crystal & case & theory & remark & result \\
\hline
wurtzite GaN alloyed with In at 16.7% of the cation sites & (0001) film, +3% epitaxial strain, one Ga40In8N48 SQS supercell & r²SCAN+rVV10 & - & mean Born effective charge of gallium at right angles to the c axis 2.71 e; mean transverse (Born) effective charge Z*T of Ga for displacement and polarization along c 2.80 e; mean Born effective charge of indium at right angles to the c axis 2.79 e; mean transverse (Born) effective charge Z*T of In for displacement and polarization along c 3.02 e; mean Born effective charge of nitrogen at right angles to the c axis -2.73 e; mean transverse (Born) effective charge Z*T of N for displacement and polarization along c -2.84 e \\
gallium phosphide & zirconium replacing gallium, q = +1, no scattering by free electrons or holes & HSE06 (partly with r²SCAN force constants) + T-matrix and Boltzmann transport & the same calculation in r2SCAN missed its lab check on dopants that give free carriers; the defect's scattering is probably a little low; from a small supercell, whose images affect the defect strongly & concentration of defects at which the phonon thermal conductivity at 300 K falls by 10% 2e+18 cm⁻³; concentration of defects at which the phonon thermal conductivity at 300 K falls by 50% 3.5e+19 cm⁻³ \\